DFT results

With r2SCAN+rVV10, we obtain for ZnSiBi2 (I-42d) (remark: only rough, in a semimetal) a ratio of the second-greatest to the greatest of the three principal plasma energies of 0.88.
With DFT (r2SCAN), we obtain for Cu2CdSnTe3Se (Cm) a lattice thermal conductivity in its best direction at 300 K by the Boltzmann equation in r2SCAN of 4.55 W/(m K) and a rise in the lattice thermal conductivity in r2SCAN at 300 K with one isotope of each element of 1.0 %.
With Meep, on r2SCAN, we obtain for Pm6BiO12 (R-3) a wire-grid extinction ratio at 365 nm of 3.6 dB and a wire-grid transmittance at 365 nm of 85 %.
Calculations on Rb3ErO3 (C2/m) with an optimally tuned hybrid (PBE-based) (remark: 4f levels left out) yield a calculated excess of the least direct gap over the band gap, by the optimally tuned hybrid of 0.00 eV, a tuned share of exact exchange at short range of 25.9 % and a spread of the Wannier function that it's tuned on of 1.40 Å².
With DFT (r2SCAN), we obtain for YZr2N3 (P-3m1) (spin-orbit: if heavy) a logarithmic mean energy of the phonons that couple in r2SCAN, with any correction for spin-orbit coupling of 32.4 meV, a London penetration depth without defects in r2SCAN, with any correction for spin-orbit coupling of 41 nm, a coherence length without defects in r2SCAN, with any correction for spin-orbit coupling of 116 nm, a spread of the superconducting gap over the Fermi surface in r2SCAN, with any correction for spin-orbit coupling of 46 %, a product of λ and the phonons' mean square energy in r2SCAN, with any correction for spin-orbit coupling of 1007 meV² and a thermodynamic critical field at 0 K of 54 mT.
With DFT (r2SCAN), we obtain for SrMg2Sb2 (P-3m1) a bulk modulus of 41 GPa.
With DFT (r2SCAN), we obtain for the Fe13Co3 (001) surface (P4/mmm) a surface energy of 2.64 J/m².
With HSE06+D3, we obtain for Ca2TeCl2 (R-3m) a calculated least direct gap of 3.90 eV, a density of 3.28 g/cm³ and an energy above competing phases of 56 meV/atom.
Calculations on Ga4GeSb2Te (I-4) (start: r²SCAN, carriers: holes) with G0W0 from r2SCAN, with spin-orbit coupling where it matters, averaged at 300 K, over all directions yield a mean hole mass by G0W0 of 0.294 mₑ.
Calculations on Pb3Sb8 (R-3m) with DFT (LDA) yield a net moment of 0.00 μB per atom.
With r2SCAN+rVV10, we obtain for Cs2VAs2 (Ibam) a volume of 35.2 Å³ per atom.
With DFT (r2SCAN), we obtain for Ca2Pd6As3 (P-62m) a volume of 18.5 Å³ per atom.
With DFT (r2SCAN), we obtain for SrZr(BO3)2 (R-3) an energy of formation of -3.17 eV per atom.
With r2SCAN+rVV10, we obtain for Bi3Te2Se2 (C2/m) a shear modulus of 10 GPa and a Young's modulus of 27 GPa.
With r2SCAN, from the optical spectrum, we obtain for La4Ni3O10 (I4/mmm) a plasma energy of the free electrons of 2.28 eV.
Calculations on Sr3MoO6 (R-3) with DFT (r2SCAN) yield a lattice thermal conductivity along a at 300 K by the Boltzmann equation in r2SCAN of 5.64 W/(m K), a lattice thermal conductivity along b at 300 K by the Boltzmann equation in r2SCAN of 5.64 W/(m K), a lattice thermal conductivity along c at 300 K by the Boltzmann equation in r2SCAN of 4.60 W/(m K), a free path beyond which half of the heat is carried at 300 K by the Boltzmann equation in r2SCAN of 69.0 nm, a mean lattice thermal conductivity with one isotope of each element at 300 K by the Boltzmann equation in r2SCAN of 5.31 W/(m K) and a share of the heat-carrying phonons' scattering that is by four-phonon collisions at 300 K by the Boltzmann equation in r2SCAN of 3.9 %.
Calculations on NaHf3S6 (C2/m) (wavelength: 633, thickness: 10) with r2SCAN+rVV10 yield a least plasma energy over polarisations of 0.89 eV, a ratio of the second-greatest to the greatest of the three principal plasma energies of 0.99, a width of the clear window above the lowest plasmon of 1.27 eV, a reflectance at 633 nm of 18 %, a plasmonic quality −ε1/ε2 at 633 nm of 0.00 and a lightness L* of 54.
Calculations on CaYO(BO3) (Pnma) with DFT (r2SCAN) yield an energy of formation of -3.38 eV per atom.
With DFT (r2SCAN), we obtain for zinc-blende cadmium telluride a net moment of 0.00 μB per atom.
With DFT (r2SCAN), we obtain for CuSb (P63/mmc) a resistivity at 300 K of a square wire 8 nm wide in r2SCAN of 23.1 μΩ cm.
Calculations on AcNi2Ge2 (C2/c) with DFT (r2SCAN) yield a volume of 18.7 Å³ per atom.
With Meep, on r2SCAN with the gap of HSE06, we obtain for Ba2YInTe5 (Cmc21) an efficiency of a flat lens's zone at 532 nm of 27.1 %.
With DFT (r2SCAN), we obtain for HfTe4 (P4/mcc) an energy of formation of -0.58 eV per atom.
With DFT (r2SCAN), we obtain for CaScPd2 (P4/mmm) a phonon-limited resistivity at 300 K along the best direction in r2SCAN, with any correction for spin-orbit coupling of 8.87 μΩ cm.